First-principles data

According to r²SCAN, Rb<sub>4</sub>AuBr<sub>3</sub> (Cmmm, orthorhombic) has a relative permittivity ε<sub>r</sub> (electronic contribution, averaged over directions) of 2.670 and a n<sub>avg</sub> (long-wavelength limit, mean over directions) of 1.634.
According to PBEsol, LiYPdPb (F-43m) (remark: doubtful) has a relative permittivity ε<sub>r</sub> (electronic contribution, averaged over directions) of 25.13 and a n<sub>avg</sub> (long-wavelength limit, mean over directions) of 5.013.
According to PBEsol, LiTaIrAl (F-43m, cubic) (biaxially strained by +4.5% in the (001) plane, cell otherwise fixed) (remark: doubtful) has a relative permittivity ε<sub>r</sub> (electronic contribution, averaged over directions) of 21.76 and a n<sub>avg</sub> (long-wavelength limit, mean over directions) of 4.665.
At the LDA level, Cs2SrCdCl6 (Fm-3m) shows a relative permittivity ε<sub>r</sub> (electronic contribution, averaged over directions) of 2.979, a n<sub>avg</sub> (long-wavelength limit, mean over directions) of 1.726 and a linear birefringence (e-ray index minus o-ray index) of 0.000.
According to PBEsol, ordered Mg<sub>0.5</sub>Hg<sub>0.5</sub>O (C2/c, monoclinic) has a relative permittivity ε<sub>r</sub> (electronic contribution, averaged over directions) of 5.326 and a n<sub>avg</sub> (long-wavelength limit, mean over directions) of 2.308.
According to HLE16, Na<sub>3</sub>HF<sub>2</sub> (Immm, orthorhombic) (uniaxial [001] strain of +1.6%, laterally clamped) has a relative permittivity ε<sub>r</sub> (electronic contribution, averaged over directions) of 1.829 and a n<sub>avg</sub> (long-wavelength limit, mean over directions) of 1.352.
At the PBEsol level, Na2Be2AsP (Imma) shows a relative permittivity ε<sub>r</sub> (electronic contribution, averaged over directions) of 7.990 and a n<sub>avg</sub> (long-wavelength limit, mean over directions) of 2.827.
At the r²SCAN level, NaAlPoTe (Ima2, orthorhombic) shows a relative permittivity ε<sub>r</sub> (electronic contribution, averaged over directions) of 7.209 and a n<sub>avg</sub> (long-wavelength limit, mean over directions) of 2.685.